PBE predicts that InAgAuPd in F-43m (-1.5% biaxial strain in the (111) plane) has a density of states within about 0.2 eV of the Fermi level of 0.300 states/eV per atom and a mean Fermi velocity of 12.15 10⁵ m/s.
rVV10 predicts that GeBi3SbTe7 in P3m1 (-0.75% biaxial strain in the (0001) plane) has an electron effective mass of 0.11 electron masses.
PET-OMat-S+D3(BJ) (machine-learned potential) predicts that Na2CaOF2 in P4/mmm has a volume of 16.5 Å³ per atom.
SevenNet-l3i5 (machine-learned potential) predicts that TiTa2NbCo8 in P3m1 has a bulk modulus of 218 GPa.